ωB97M-V//ωB97X-D3(BJ) gives gaseous CF3CH2I (name: 1,1,1-trifluoro-2-iodoethane) an I 5p weight in the hole orbital created by vertical ionization of 97 % and a r_rms (ionized orbital, vertical ionization) of 1.5 Å. ωB97M-V//ωB97X-D3(BJ) predicts that gaseous PI3 (name: phosphorus triiodide) has an I 5p weight in the hole orbital created by vertical ionization of 65 %, a P 3p weight in the hole orbital created by vertical ionization of 24 %, a P 3s weight in the hole orbital created by vertical ionization of 10 % and a r_rms (ionized orbital, vertical ionization) of 2.4 Å. ωB97M-V//ωB97X-D3(BJ) predicts that gaseous NH2I (name: iodoamine) has an I 5p weight in the hole orbital created by vertical ionization of 72 %, a N 2p weight in the hole orbital created by vertical ionization of 24 % and a r_rms (ionized orbital, vertical ionization) of 1.7 Å. ωB97M-V//ωB97X-D3(BJ) gives gaseous SnClI (name: chloroiodotin) an I 5p weight in the hole orbital created by vertical ionization of 54 %, a Sn 5s weight in the hole orbital created by vertical ionization of 17 %, a Sn 5p weight in the hole orbital created by vertical ionization of 15 %, a Cl 3p weight in the hole orbital created by vertical ionization of 12 % and a r_rms (ionized orbital, vertical ionization) of 2.3 Å. ωB97M-V//ωB97X-D3(BJ) predicts that gaseous SnClI3 (name: chlorotriiodotin) has an I 5p weight in the hole orbital created by vertical ionization of 99 % and a r_rms (ionized orbital, vertical ionization) of 2.2 Å. ωB97M-V//ωB97X-D3(BJ) gives gaseous HfOI2 (name: diiodooxohafnium) an I 5p weight in the hole orbital created by vertical ionization of 90 %, an O 2p weight in the hole orbital created by vertical ionization of 9 % and a r_rms (ionized orbital, vertical ionization) of 2.3 Å. ωB97M-V//ωB97X-D3(BJ) predicts that gaseous SiFI2 (name: fluorodiiodosilyl radical) has an I 5p weight in the hole orbital created by vertical ionization of 40 %, a Si 3p weight in the hole orbital created by vertical ionization of 29 %, a Si 3s weight in the hole orbital created by vertical ionization of 22 %, a F 2p weight in the hole orbital created by vertical ionization of 5 %, a proportion of the orbital losing an electron on vertical ionization that is not described by the free atoms' occupied shells of 4 % and a r_rms (ionized orbital, vertical ionization) of 2.2 Å.